Ga2O3 in the amorphous state, O atom (neighbours Ga at 1.87 Å (which has 4 O), Ga at 1.87 Å (4 O), Ga at 1.88 Å (3 O); 2.98 Å from the defect) at an O vacancy (charge +1; the missing O was bonded to 3 Ga; nearest metals Ga at 1.9 Å, Ga at 2.2 Å, Ga at 2.3 Å, Ga at 3.3 Å and Ga at 3.4 Å)
functional: HSE06 on r2SCAN geometries
remark: a learned potential made the glass; this form is never the stable one in HSE06
net s spin on the atom (in its PAW sphere): 0.009 electrons
net p spin on the atom (in its PAW sphere): 0.053 electrons

LuAg2 (space group I4/mmm), r2SCAN structure
functional: hybrid DFT (HSE06)
ballistic conductance per area (across the (001) plane): 0.431 ×10¹⁵ S/m²
ballistic conductance per area (across the (100) plane): 0.441 ×10¹⁵ S/m²
ballistic conductance per area (across the (110) plane): 0.483 ×10¹⁵ S/m²
ballistic conductance per area (across the (101) plane): 0.455 ×10¹⁵ S/m²
ballistic conductance per area (across the (111) plane): 0.475 ×10¹⁵ S/m²

the gas-phase dissociative ionization e⁻ + HfF4(OH2) → HfF3(OH2)⁺ + F + 2 e⁻
functional: B2GP-PLYP-D3(BJ)//ωB97X-D3(BJ)
remark: not checked against measurements
thermochemical threshold energy at 0 K: 13.13 eV

alpha-quartz SiO2 (space group P3221), P on Si's site next to a vacancy of O, net spin 1 μB at charge +2 and 0 μB at charge +1, in a metastable form at charge +1
functional: DFT (r2SCAN)
remark: from an extrapolated curve; such barriers missed their lab check, and real ones can be far lower
Marcus capture barrier (electron capture at charge +2): 1.98 eV
classical capture barrier from the configuration-coordinate curves (hole capture at charge +1): 0.06 eV
Marcus capture barrier (hole capture at charge +1): 0.08 eV

substitutional Si at the Hf site in amorphous HfO2 between two Pt(111) electrodes, 3.2 Å from the electrode's outer plane at interface 1, in the amorphous HfO2, at a site bonded to 6 O, 9.9×10¹³ per cm²
functional: LAK
remark: one site in one model; run without spin; not checked against measurements
formation energy at the electrode's Fermi level (against Si and hcp Hf): 2.39 eV

a free-standing (-111) film of 3 cation layers cut from monoclinic (P21/c) Hf0.5Zr0.5O2, Hf and Zr in alternate planes, in-plane lattice relaxed, with areas as cut, bare
functional: LDA on r2SCAN+rVV10 geometries
remark: not checked against measurements
surface energy (mean of both faces): 1.24 J/m2
energy relative to the bulk monoclinic (P21/c) phase: 568.3 meV per cation
magnitude of the difference between its faces' vacuum levels: 0.00 eV

AlN, nitrogen monovacancy (VN), net spin 0 μB at charge +1 and 1 μB at charge 0
functional: HISS
remark: this method missed its lab check
transition level above valence band (+1/0): 4.83 eV
transition level below conduction band (+1/0): 1.79 eV

beta-Si3N4, nitrogen–silicon divacancy (VN–VSi), charge +1, spin 1, on the N site with 3 Si at a mean 1.73 Å, about C1 symmetry, nucleus: Si with 4 N at 1.71 to 1.74 Å, 3.25 Å from the atom with the most spin, mean of 2 alike
functional: DD-PBE0 on HSE06 geometries
remark: the isotropic part lacks core polarization
isotropic ²⁹Si hyperfine coupling a: 15.1 MHz
axial ²⁹Si hyperfine coupling b (A∥ = a + 2b): -0.66 MHz

a free-standing (100) film of 6 cation layers cut from polar orthorhombic (Pca21) HfO2, polar axis c, 1×2 cell, bare, doped with 1 Al for Hf and 1 interstitial H per 51 Å² cell, dopants in the outermost cation layer
functional: r2SCAN+rVV10
remark: this method missed its lab check; the doped film is only metastable; the doped film is only metastable with the dopants in the middle
segregation energy from the film's middle (negative if favorable): -1.702 eV per Al

YAl3N4 (space group Cm), boron at an interstitial site (B_i), an ordered alloy, in the growth that favours it most, with chemical potentials relative to the elements of -0.43 eV for B
functional: r2SCAN with HSE06 band edges
remark: a lower state may be missing; the guest may have taken a host atom's site; the host itself is unstable; the chemical potentials are unsure; an unsure finite-size correction; not checked against measurements
formation energy with Fermi level at valence band top (charge +3): -5.26 eV
formation energy with Fermi level in mid gap: 0.31 eV

amorphous InGaZnO_x (In/Ga/Zn molar ratio 1/1/2), Ga atom (neighbours O at 1.81, 1.83 and 1.89 Å; nearest metal Zn at 2.72 Å; 2.3 Å from the defect) with the most spin in its sphere at an O vacancy (charge +1; the missing O was bonded to 1 In, 1 Ga and 2 Zn; nearest metals Zn at 2.2 Å, Ga at 2.3 Å, In at 2.5 Å, Zn at 2.7 Å and Zn at 2.9 Å)
functional: HSE06 on r2SCAN geometries
remark: not checked against measurements; a learned potential made the glass; this method's Ga and In couplings were 30 to 70% too small in two measured radicals; the isotropic part lacks core polarization; this form is never the stable one in HSE06
isotropic ⁶⁹Ga hyperfine coupling: 1670 MHz
principal ⁶⁹Ga hyperfine value (smallest in size): 1601 MHz
principal ⁶⁹Ga hyperfine value (middle in size): 1603 MHz
principal ⁶⁹Ga hyperfine value (largest in size): 1806 MHz

TiN (space group Fm-3m), free-standing 0.64 nm thick (100) film, 3 atomic layers
functional: RPBE on rescaled r2SCAN geometries
remark: this method missed its lab check on elements' work functions
work function: 2.75 eV